First-principles data

Sb substituting for Ge in Ge3N4 (I-43d) (1 in 12) was studied in DFT (PBE), where its a-axis length equals 6.960 Å, its mean dopant-site bond length (CN = 4) equals 2.087 Å and its lattice volume change on a per-atom basis equals 3.802 %.
Substitutional Ga on the Al site (Ga_Al) (site 1 of 4) in Al4HfZrC5 (Cm) (substituted fraction x = 1/12) was studied in DFT (PBE), where its a-axis length equals 5.790 Å, its length of lattice vector b equals 3.343 Å, its lattice constant c equals 13.88 Å, its mean dopant-site bond length (CN = 4) equals 2.059 Å and its lattice volume change on a per-atom basis equals 0.416 %.
Within DFT (PBE), substitutional C on the S site (C_S) in Hf2Si2SeS (P4mm) (substituted fraction x = 1/4) is found to have an a-axis length of 3.524 Å, a lattice constant c of 8.344 Å, a mean dopant-site bond length (CN = 4) of 2.348 Å and a lattice volume change on a per-atom basis of -1.844 %.
Ag substituting for Au in A15 Zr3Au (Pm-3n) (1 in 8) was studied in DFT (PBEsol), where its a-axis length equals 5.453 Å, its mean dopant-site bond length (CN = 12) equals 3.063 Å and its lattice volume change on a per-atom basis equals 0.229 %.
Within DFT (PBE), substitutional F on the O site (F_O) in t-HfO2 (F doping level: 6.25%) is found to have an a-axis length of 3.606 Å, a lattice constant c of 5.203 Å, a mean dopant-site bond length (CN = 2) of 2.133 Å and a lattice volume change on a per-atom basis of 0.482 %.
Within DFT (PBE), substitutional S on the O site (S_O) (site 2 of 5) in Mg2Zn3O5 (R3m) (substituted fraction x = 1/15) is found to have an a-axis length of 3.311 Å, a lattice constant c of 40.35 Å, a mean dopant-site bond length (CN = 4) of 2.295 Å and a lattice volume change on a per-atom basis of 3.785 %.
Substitutional As on the Ge site (As_Ge) (next to 4 Si) in SiGe (Pmm2) (substituted fraction x = 1/16) was studied in DFT (PBE), where its a-axis length equals 3.958 Å, its length of lattice vector b equals 7.951 Å, its lattice constant c equals 5.619 Å, its mean dopant-site bond length (CN = 4) equals 2.474 Å and its lattice volume change on a per-atom basis equals 0.068 %.
Within DFT (PBE), substitutional Sb on the Si site (Sb_Si) (6-fold site) in GeSi5N8 (R-3m) (substituted fraction x = 1/10) is found to have an a-axis length of 5.676 Å, a lattice constant c of 13.88 Å, a mean dopant-site bond length (CN = 6) of 2.076 Å and a lattice volume change on a per-atom basis of 5.420 %.
Within DFT (LDA), substitutional Ta on the Zr site (Ta_Zr) in cubic BaZrO3 (substituted fraction x = 1/7) is found to have an a-axis length of 4.146 Å, a mean dopant-site bond length (CN = 6) of 2.002 Å and a lattice volume change on a per-atom basis of -1.064 %.
Si substituting for Ge in Pd4Al3Ge (R3) (1 in 4) was studied in DFT (PBE), where its a-axis length equals 6.978 Å, its lattice constant c equals 8.465 Å, its mean dopant-site bond length (CN = 13) equals 2.802 Å and its lattice volume change on a per-atom basis equals -0.676 %.
Substitutional Bi on the W site (Bi_W) (next to 2 Mo and 6 W) in TaW5Mo2 (Pm) (substituted fraction x = 1/20) was studied in DFT (PBEsol), where its a-axis length equals 2.758 Å, its length of lattice vector b equals 4.482 Å, its lattice constant c equals 10.40 Å, its mean dopant-site bond length (CN = 8) equals 2.824 Å and its lattice volume change on a per-atom basis equals 1.343 %.
Within DFT (r2SCAN), substitutional In (In_Al) in hcp Al (In doping level: 3.12%) is found to have an a-axis length of 2.840 Å, a lattice constant c of 4.688 Å, a mean dopant-site bond length (CN = 12) of 2.914 Å and a lattice volume change on a per-atom basis of 2.163 %.
ScTaC2 (R-3m) was studied in DFT (PBEsol), where its a-axis length equals 3.170 Å, its lattice constant c equals 15.77 Å, its mass density equals 9.074 g cm⁻³, its ⟨d_NN⟩ equals 2.232 Å and its min. internuclear distance equals 2.210 Å.
Within DFT (PBE), MoGeSi (I4mm) is found to have an a-axis length of 3.277 Å, a lattice constant c of 8.083 Å, a mass density of 7.522 g cm⁻³, a ⟨d_NN⟩ of 2.638 Å and a min. internuclear distance of 2.635 Å.
Substitutional Nb on the Mo site (Nb_Mo) in ZrMoS4 (P-6m2) (Nb doping level: 25%) was studied in PBE+D3(BJ), where its a-axis length equals 3.363 Å, its lattice constant c equals 11.90 Å, its mean dopant-site bond length (CN = 6) equals 2.481 Å and its lattice volume change on a per-atom basis equals 0.838 %.
Within DFT (PBEsol), In2Ga2As3Sb (Cm) is found to have an a-axis length of 7.317 Å, a length of lattice vector b of 4.231 Å, a lattice constant c of 14.14 Å, a mass density of 5.512 g cm⁻³, a ⟨d_NN⟩ of 2.545 Å and a mean separation ⟨d⟩ between antimony and its 4 closest neighbors of 2.756 Å.
Within DFT (PBE), BiSbTe3 (Immm) is found to have an a-axis length of 4.557 Å, a length of lattice vector b of 6.429 Å, a lattice constant c of 22.64 Å, a mass density of 7.147 g cm⁻³, a ⟨d_NN⟩ of 3.146 Å and a min. internuclear distance of 3.126 Å.
Within DFT (PBEsol), substitutional N on the O site (N_O) (site 1 of 6) in Ti5VO10 (Amm2) (N doping level: 5%) is found to have an a-axis length of 9.816 Å, a length of lattice vector b of 3.836 Å, a lattice constant c of 9.506 Å, a mean dopant-site bond length (CN = 4) of 1.970 Å and a lattice volume change on a per-atom basis of -0.867 %.
Within PBE+D3(BJ), Nb2S3Se (P3m1) is found to have an a-axis length of 3.329 Å and a lattice constant c of 11.68 Å.
Substitutional Mn on the Li site (Mn_Li) in Heusler LiAg2In (Fm-3m) (substituted fraction x = 1/8) was studied in DFT (PBEsol), where its a-axis length equals 6.480 Å, its mean dopant-site bond length (CN = 8) equals 2.808 Å and its lattice volume change on a per-atom basis equals 0.155 %.
Within DFT (PBEsol), substitutional Mg on the Sn site (Mg_Sn) (next to 3 Ge and 1 Si) in SnGeSi (P1) (substituted fraction x = 1/8) is found to have an a-axis length of 4.067 Å, a length of lattice vector b of 7.238 Å, a lattice constant c of 11.08 Å, a mean dopant-site bond length (CN = 4) of 2.609 Å and a lattice volume change on a per-atom basis of -0.573 %.
Within DFT (PBE), MoN (I4/mmm) is found to have an a-axis length of 2.848 Å, a lattice constant c of 11.94 Å, a mass density of 7.539 g cm⁻³, a ⟨d_NN⟩ of 2.078 Å and a min. internuclear distance of 2.078 Å. As measured, MoN (phase not stated) has a density of 9180 kg/m³.
K substituting for Ca (site 2 of 2) in BaSrCa2Sn2 (Pmn21) (1 in 8) was studied in DFT (PBEsol), where its a-axis length equals 5.152 Å, its length of lattice vector b equals 8.525 Å, its lattice constant c equals 9.753 Å, its mean dopant-site bond length (CN = 4) equals 3.385 Å and its lattice volume change on a per-atom basis equals 1.394 %.
Within DFT (PBE), Ga2SeS (Pmn2_1) is found to have an a-axis length of 3.797 Å, a length of lattice vector b of 5.800 Å, a lattice constant c of 9.285 Å, a mass density of 4.068 g cm⁻³, a ⟨d_NN⟩ of 2.384 Å and a mean separation ⟨d⟩ between selenium and its 3 closest neighbors of 2.477 Å.
Within PBE+D3(BJ), substitutional Cl on the O site (Cl_O) in HgO (P3_221) (-0.75% (0001) epitaxial strain, dopant fraction 1/12) is found to have an a-axis length of 3.622 Å, a lattice constant c of 9.043 Å, a mean dopant-site bond length (CN = 2) of 2.535 Å and a lattice volume change on a per-atom basis of 1.999 %.
Substitutional Ti on the W site (Ti_W) in WMn2Sn (Fm-3m) (Ti doping level: 12.5%) was studied in DFT (PBE), where its a-axis length equals 6.096 Å, its mean dopant-site bond length (CN = 8) equals 2.677 Å and its lattice volume change on a per-atom basis equals 0.083 %.
Within DFT (PBE), HfZr2TiSi4 (Pm) is found to have an a-axis length of 5.240 Å, a length of lattice vector b of 3.759 Å and a lattice constant c of 6.885 Å.
SnSi2Ge3 (Cm) was studied in DFT (PBE), where its a-axis length equals 7.097 Å, its length of lattice vector b equals 12.35 Å and its lattice constant c equals 7.095 Å.
Within DFT (PBEsol), In5Al2N7 (C2) is found to have an a-axis length of 10.76 Å, a length of lattice vector b of 4.801 Å and a lattice constant c of 7.576 Å.
Within DFT (r2SCAN), rutile-type SiO2 is found to have an a-axis length of 4.183 Å and a lattice constant c of 2.673 Å. Experimentally, it has a = 4.18, c = 2.667 Å (stishovite).
Within DFT (PBEsol), Cs2NaCl3 (P-3m1) is found to have an a-axis length of 4.499 Å and a lattice constant c of 11.50 Å.
Within DFT (r2SCAN), ZrTiSi4 (Amm2) is found to have an a-axis length of 3.610 Å, a length of lattice vector b of 3.606 Å and a lattice constant c of 14.27 Å.